Computed values

Crystal; Symmetry; Functional; Result
GdTa3O9; Pnma, orthorhombic; HSE06; calculated energy band gap 4.32 eV
Cs2Tl2MgBr6; C2/m, monoclinic; r2SCAN+rVV10 shifted to the HSE06 gap; "long-wavelength limit of the optical refractive index n_∞ 1.87; ε_inf 3.48; real part of the complex refractive index at 589 nm 1.92; Δn (long-wavelength limit) 0.047; birefringence (λ = 589 nm) 0.053; Abbe value 22"
Fe4Rh; I4/m, tetragonal; r2SCAN; "plasma energy 5.49 eV; square root of the mean-square Fermi velocity 5.69 ×10⁵ m/s; resistivity–mean free path product (ρλ) 11.5 ×10⁻¹⁶ Ω m²; minimum plasma frequency 5.42 eV; highest plasma frequency ω_p in any direction 5.52 eV; resistivity × MFP along the best axis 10.3 ×10⁻¹⁶ Ω m²"
Cs2AgGaF6; Fm-3m, cubic; r2SCAN; volume 17.0 Å^3/atom